Simulation summary

- Nb₆Mo₅Al (Immm, #71), (001)-oriented surface, 20.3-Å-thick slab: DFT-HSE06 D(E) averaged from about 0.2 eV below to about 0.2 eV above E_F 0.553 states/eV per atom
- ordered Ga₀.₈₇₅Al₀.₁₂₅As₀.₁₂₅Sb₀.₈₇₅ (R3m, #160), neutral antimony-on-gallium antisite (Sb_Ga) (site 6 of 7), 48-atom simulation cell, with respect to the elemental phases: DFT (LDA) (remark: doubtful: it includes the strain energy of another functional's geometry) E_form 1.80 eV
- Ba₃Se₂Po (P3̄m1, #164), (101̄0)-oriented surface, 12.3-Å-thick slab: optB88-vdW (remark: doubtful: it includes the strain energy of another functional's geometry) surface energy σ 0.93 J/m2
- NbMoRuC (P6̄m2, #187), tantalum dopant on a niobium site (Ta_Nb), 1 out of 8: DFT-PBEsol substitution energy E_sub -0.14 eV
- MgZr₃N (Pm3̄m, #221), phosphorus dopant on a nitrogen site (P_N), 1 out of 8: DFT-HSE06 substitution energy E_sub 2.16 eV
- HgBa₂CuO₄ (P4/mmm, #123), neutral missing mercury atom (v_Hg), 32-atom simulation cell, with respect to the elemental phases: DFT-r2SCAN E_form 1.64 eV
- CdHg4Se4Te (I-4m2), (100) surface, 4.4 Å film: vdW-DF-cx calculated direct gap E_g,dir 1.031 eV
- K₂AuI₃Br₂ (P1̄, #2): DFT-HSE06 average Br nearest-neighbor distance 2.456 angstrom